{"compound": "amorphous In-Zn oxide (In:Zn = 1:5)", "system": "Zn atom (bonded to 4 O; to 5 O without the defect; 3.19 Å from the defect) at interstitial H (charge -1; as a hydroxyl; nearest metals Zn at 2.4 Å, Zn at 2.4 Å, Zn at 2.5 Å, Zn at 2.6 Å and Zn at 2.6 Å)", "method": "HSE06 on r2SCAN geometries", "remark": "such values missed their lab check; a learned potential made the glass; it may ionize in a larger cell; metals trap two of the electrons, and in HSE06 such forms are almost never as stable as charge +1; includes a lasting rearrangement of the glass", "⁶⁷Zn quadrupole coupling C_Q (eQV_zz/h) [MHz]": -18.1}